Simulation summary

wurtzite GaN (P63mc), Ga on N's site, charge +1, spin 3/2, about C3v symmetry, nucleus: Ga with 3 N at 1.92 Å and 1 Ga at 2.34 Å, 2.34 Å from the atom with the most spin
functional: PBEsol on HSE06 geometries
C_Q(⁶⁹Ga): 35.2 MHz
Voronoi atomic spin population ρ: 0.177 electrons